- trigonal La2YLuO6 [P3m1]: SevenNet-l3i5 (machine-learned potential) (remark: without LO-TO splitting) highest zone-center phonon frequency 525 cm⁻¹
- rhombohedral Hg2STe [R3m]: PET-OMat-S (machine-learned potential) (remark: without LO-TO splitting) highest zone-center phonon frequency 221 cm⁻¹
- hexagonal germanium carbide (GeC) [P63/mmc], 0.5 GPa: MACE-MPA-0+D3(BJ) (machine-learned potential) (remark: without LO-TO splitting) highest zone-center phonon frequency 744 cm⁻¹
- Cd3Zn5S8 [P3m1]: Stillinger-Weber (force field) (remark: without LO-TO splitting) highest zone-center phonon frequency 456 cm⁻¹
- SnCdTeSe [C2]: PET-OMAD-S (machine-learned potential) (remark: without LO-TO splitting) highest zone-center phonon frequency 134 cm⁻¹
- trigonal Bi5AsSe3Te3 [P3m1]: r2SCAN+rVV10 (remark: without LO-TO splitting) highest zone-center phonon frequency 186 cm⁻¹
- VSnS4, two-dimensional crystal, cell parameters taken from NbSnS4: CHGNet 0.3.0 (machine-learned potential) (remark: without LO-TO splitting) highest zone-center phonon frequency 255 cm⁻¹
- gallium monosulfide (GaS), two-dimensional crystal: PBE+D3 (remark: without LO-TO splitting) highest zone-center phonon frequency 363 cm⁻¹
- tetragonal NbNi4 [I4/m]: MACE-MPA-0 (machine-learned potential) (remark: without LO-TO splitting) highest zone-center phonon frequency 220 cm⁻¹
- tetragonal Mg2HgZnO4 [P4mm]: SevenNet-l3i5 (machine-learned potential) (remark: without LO-TO splitting) highest zone-center phonon frequency 542 cm⁻¹
- Mo2SSe3, two-dimensional crystal, uniaxial Δa/a_0 = +1%, with a the shortest lattice vector: GFN1-xTB (tight binding) (remark: without LO-TO splitting) highest zone-center phonon frequency 354 cm⁻¹
- Al4PN3 [P-43m]: LDA (remark: without LO-TO splitting) highest zone-center phonon frequency 581 cm⁻¹